| formula | symmetry | method | shear modulus of elasticity [GPa] | modulus of elasticity [GPa] | Poisson's ratio ν | density [g/cc] | bulk modulus under hydrostatic loading [GPa] | universal anisotropic index |
|---|---|---|---|---|---|---|---|---|
| SrSF | Cmce | r2SCAN | 29.5 | 76.2 | 0.29 | 3.82 | 60.7 | 0.39 |
| FeCo2Ga4 | I4/mmm | r2SCAN | 79.5 | 199 | 0.25 | 8.09 | 133 | 0.56 |
| ScNbIr2Bi2 | Pmn2_1 | r2SCAN | 58.5 | 154 | 0.32 | 12.1 | 141 | 0.00 |
| Sr3Mn2HfO9 | P-3m1 | r2SCAN+U | 119 | 293 | 0.23 | 6.50 | 180 | 0.02 |